DFT results

TiTcO4 (space group P-42_1m) by r2SCAN meta-GGA → total magnetic moment per atom 0.00 μB per atom
Zn15Ni13Al2O30(OH)2 (space group Cm) by r2SCAN+U → volume per atom 9.4 A^3/atom
Ti3SiN2 (space group P6_3/mmc), neutral N monovacancy, nitrogen-rich environment by r2SCAN meta-GGA → defect formation enthalpy ΔHf 3.44 eV
BaSr2ONF (space group Pnma), NM calculation by HSE06 hybrid DFT → ΔEf -2.10 eV/atom
PbMg7Ga8Se12S8 (space group P3m1) by HSE06+D3 → calculated energy band gap 0.82 eV
Pt2GeSi (space group P21/m), (011) surface, sites: 2 by RPA, on RPBE's structures → H adsorption energy (RPA) -0.73 eV, E_ads^RPA(CO) -0.19 eV, atomic hydrogen adsorption energy minus CO adsorption energy within the random-phase approximation (RPA) -0.54 eV
V2Mo4O17 (space group P-1) by r2SCAN meta-GGA → ρ 4.00 g/cc, ΔE vs. competing phases 22 meV per atom, cohesive energy (E_coh) 5.66 eV/atom
ZnGa4As4Te (space group P-3m1) by r2SCAN+rVV10 → ΔEf -0.36 eV/atom
CsIn2Te4 (space group P-1) by r2SCAN+rVV10 → ρ 5.07 g/cc, cohesive energy (E_coh) 2.92 eV/atom
GdGe26Si26Bi (space group R3m) by HSEsol → ρ 4.29 g/cc, ΔE vs. competing phases 90 meV per atom
Tl4Sr8RhNb10ReO40 (space group P4/m) by r2SCAN meta-GGA → ρ 6.03 g/cc, ΔE vs. competing phases 22 meV per atom, cohesive energy (E_coh) 6.09 eV/atom
rock-salt HfN (space group Fm-3m), (100) surface by DFT (PBEsol) → electron work function 2.34 eV; vs measured: HfN (Fm-3m): work function = 3.7 eV
(010)-oriented YMoN3 surface (space group C2/c) by r2SCAN meta-GGA → surface formation energy 1.14 J m-2
Ga3HfSe3S2 (space group P3m1) by r2SCAN meta-GGA → volume per atom 24.9 A^3/atom
WNiP2 (space group Pmn2_1) by r2SCAN meta-GGA → shear modulus μ 103 GPa, Young's modulus of elasticity 255 GPa
GeSi4H2Br (space group C2/m) by r2SCAN+rVV10 → incompressibility 25 GPa